DFT-r2SCAN predicts that Ba2CuInO3Te (103) (space group #129) has an E_surf of 0.67 J/m^2. DFT-HSE06 gives HgCdTeSe (space group #24) a calculated energy gap of 0.63 eV. r2SCAN+rVV10 gives ZnIn3S4 (space group #156) a calculated energy gap of 0.00 eV. r2SCAN+rVV10 gives the (100) surface of CsSc2NbS4 (space group P2/c) a work function Φ of 2.29 eV. r2SCAN+rVV10 predicts that MgCd2Te3 (space group Cmc21) has a compression modulus of 41 GPa. DFT-r2SCAN predicts that CuAl2VN4 (space group I-42m) has a heat of formation of -1.02 eV/atom. DFT-r2SCAN gives the (112) surface of Ti2CoAl3 (space group P-4m2) an E_surf of 1.90 J/m^2. r2SCAN+rVV10 gives BiAlO3 (space group #87) a calculated energy gap of 2.39 eV. DFT-r2SCAN predicts that Ag3CdO4 (211) (space group #223) has an E_surf of 0.55 J/m^2. When As2Te3 (P21/c) is measured, the density is 6.1 g/cm³. r2SCAN+D4 gives As2Te3 (space group #14) a calculated density of 5.64 g/cc and a signed distance to the hull of all other phases (positive above) of 20 meV atom⁻¹. DFT-r2SCAN gives ScNbCN (10-14) (space group #160) an E_surf of 1.44 J/m^2. DFT-HSE06 predicts that La3IrO6 (space group R-3c) has a net magnetic moment μ of 0.00 μB/atom. DFT-r2SCAN gives Ti4Nb2V2Re4Hg3 (space group #65) a shear modulus of elasticity of 70 GPa and a modulus of elasticity in tension of 182 GPa. DFT-r2SCAN predicts that Ti14W4B4C17 (space group #164) has a compression modulus of 282 GPa. DFT-r2SCAN predicts that the (115) surface of Sc3C2 (space group Fddd) has a work function Φ of 2.55 eV. DFT-r2SCAN predicts that ScTaW2C4 (space group #186) has a heat of formation of -0.46 eV/atom.